DFT results

LiPd$_2$Cu [Fm$\bar{3}$m, cubic] (lattice fixed to that of LiPd$_2$Ge) was studied in DFT-PBE, where its average nearest-neighbor distance ⟨d$_{NN}$⟩ equals 2.632 Å and its average Cu-site bond length (8 nearest neighbors) equals 2.632 Å.